We ran HSE06-D3(BJ)//r²SCAN+rVV10 on the reaction Ga-O-H* + Sn(NMe2)4 → Ga-O-Sn(NMe2)3* + HNMe2 (next cycle's ligand exchange; following O-H* + GaMe3 → O-GaMe2* + CH4 and then O-GaMe2* + H2O → O-GaMe(OH)* + CH4 and then O-GaMe(OH)* + H2O → O-Ga(OH)2* + CH4; the grafted Ga is bonded to one O and one OH of the surface) on α-cristobalite SiO2(101) at a hydroxyl coverage of 4.9 nm⁻² (one OH per silanol Si) (computational cell spanning 1.63 nm^2) (remark: r2SCAN+rVV10 missed its lab check on barriers; a barrierless path may exist; a lower path may exist; the starting surface has a lower form) and found that its reaction barrier with respect to the adsorbed initial state is 0.43 eV, its E(TS) − E(separated reactants) is -1.50 eV, its transition-state energy relative to the adsorbed products is 1.09 eV and its effective barrier with desorption included (largest climb from any state to a later one along the reaction path) is 1.14 eV.